Simulation summary

| Crystal | Symmetry | Case | Theory | Remark | ΔHf [eV atom⁻¹] |
|---|---|---|---|---|---|
| GeTiO4 | P-421m | - | DFT (PBE) | - | -2.22 |
| Ge5Sn7 | P3m1 | - | DFT (PBE) | - | 0.06 |
| In3SbTe6 | R3m | - | PET-MAD-S 1.6 (machine-learned potential) | doubtful: it includes the strain energy of another functional's geometry | -0.32 |
| orthorhombic Cd3BeZnSeTe4 | C222, #21 | - | rSCAN | doubtful: it includes the strain energy of another functional's geometry | -0.55 |
| tetragonal CuInSn | I4mm, #107 | - | PET-OMAD-S (machine-learned potential) | doubtful: it includes the strain energy of another functional's geometry | 0.09 |
| orthorhombic KCu2AuO2 | Imm2, #44 | - | MACE-MPA-0 (machine-learned potential) | - | -0.48 |
| cubic FeNi | Pm-3m, #221 | - | AM05 | - | 0.11 |
| hexagonal W3NbS4Se4 | P-6m2, #187 | - | rev-vdW-DF2 | doubtful: it includes the strain energy of another functional's geometry | -0.81 |
| rhombohedral Cr2CN | R-3m, #166 | spins ferromagnetic | DFT (PBEsol) | doubtful: it includes the strain energy of another functional's geometry | -0.20 |
| WTiC | Pna21 | - | r2SCAN meta-GGA | - | -0.54 |
| TlAu7O4 | C2/m | - | SevenNet-l3i5 (machine-learned potential) | - | -0.11 |
| tetragonal LaTaO4 | I-4m2, #119 | - | MACE-MPA-0 (machine-learned potential) | - | -3.33 |